Compound & Symmetry & Method & Band gap by HSE06 with spin-orbit coupling [eV] & Inversion energy by HSE06 (negative if inverted) [eV] \\
\hline
LaBi3Te6 & P21/m & HSE06 with spin-orbit coupling & 0.21 & 0.40 \\